With r²SCAN, we obtain for an O atom (bonded to 3 Ga at 1.86 to 1.99 Å) in amorphous In-Ga oxide (In:Ga = 1:5) (defect-free, quenched sample 3) (remark: such values missed their lab check; a learned potential made the glass) a ¹⁷O NMR quadrupolar coupling parameter C_Q of 5.36 MHz and an asymmetry parameter η of the electric field gradient tensor of 0.39.
Calculations on an O atom (bonded to 3 In; 3.43 Å from the defect) at an O vacancy (charge 0; the missing O was bonded to 2 Ga; nearest metals Ga at 1.6 Å, Ga at 1.7 Å, Ga at 2.6 Å, In at 3.3 Å and In at 3.5 Å) in non-crystalline In-Ga oxide of metal composition In:Ga = 1:2 with r²SCAN (remark: such values missed their lab check; a learned potential made the glass) yield a ¹⁷O NMR quadrupolar coupling parameter C_Q of 4.72 MHz and an asymmetry parameter η of the electric field gradient tensor of 0.22.